Simulation summary

When ordered Mg0.6Hg0.4Se (space group R3m, rhombohedral) is calculated with DFT-r2SCAN (remark: without LO-TO splitting), the highest optical phonon frequency at Γ is 313 1/cm.

When CrNb3C4 (space group Pm-3m, cubic) is calculated with RPA@PBEsol (remark: doubtful: it includes the strain energy of another functional's geometry), the ΔE_mix vs. Fm-3m NbC and Fm-3m CrC is 48.07 meV atom⁻¹.

We ran DFT (LDA) on TiHf2Se3S3 (space group P1, triclinic) (at 3 gigapascals) and found that its calculated band-gap energy is 0.00 eV.

When Mg2C3 (space group Pnnm) (-3.6% biaxial strain in the (001) plane, other dimensions held) is calculated with DFT-PBEsol, the total energy per atom referenced to zero strain is 26.85 meV atom⁻¹ and the mean in-plane stress σ_∥ (positive = tensile) is -10.11 GPa.